GGA-PBEsol run on GaN (gallium nitride) [No. 36], aluminum at the gallium position (Al_Ga), (11-20)-oriented, in-plane biaxial strain of +1.2%, 1 of 16 sites doped finished: ΔE_sub = -1.84 eV
r²SCAN run on Na2Ta4O11 [R-3c], Li substituting for Na, 1 in 4 finished: ΔE_sub = 0.10 eV
GGA-PBE run on HfZrTi2N4 [I4/mmm], Mo substituting for Hf, 1 in 4 (remark: doubtful: it includes the strain energy of another functional's geometry) finished: ΔE_sub = 3.09 eV
PET-OMat-S (machine-learned potential) run on InGaZnO4 (indium gallium zinc oxide) [No. 160], cadmium at the gallium position (Cd_Ga), substituted fraction x = 1/4 finished: ΔE_sub = 3.54 eV
GGA-PBEsol run on Si4CGe3 [No. 38], phosphorus at the germanium position (P_Ge) (site 2 of 2), substituted fraction x = 1/12 finished: ΔE_sub = -0.83 eV
SevenNet-0 (machine-learned potential) run on GeSiO4 [No. 20], nitrogen at the oxygen position (N_O) (site 2 of 2), substituted fraction x = 1/16 finished: ΔE_sub = 4.98 eV
LDA run on Ni3InBi [P-6m2], Ga substituting for In, 1 in 6 (remark: doubtful: it includes the strain energy of another functional's geometry) finished: ΔE_sub = -0.04 eV
GGA-PBEsol run on CaLa2S4 [I-42d], Y substituting for Ca, 1 in 4 (remark: doubtful) finished: ΔE_sub = 0.27 eV
GGA-PBEsol run on In6PAs5 [No. 3], tellurium at the arsenic position (Te_As) (site 3 of 3), substituted fraction x = 1/10 (remark: doubtful: it includes the strain energy of another functional's geometry) finished: ΔE_sub = 0.40 eV
GGA-PBE run on ZrGaH3 (zirconium gallium hydride) [No. 15], nitrogen at the hydrogen position (N_H) (next to 2 Ga, 2 H and 1 Zr), substituted fraction x = 1/18 (remark: doubtful: it includes the strain energy of another functional's geometry) finished: ΔE_sub = 0.70 eV
GGA-PBEsol run on MoAlB MAB phase [No. 63], cadmium at the aluminum position (Cd_Al), substituted fraction x = 1/10 finished: ΔE_sub = 1.56 eV
PET-OMat-S (machine-learned potential) run on HfSiN2O [No. 4], indium at the silicon position (In_Si), substituted fraction x = 1/6 finished: ΔE_sub = 4.75 eV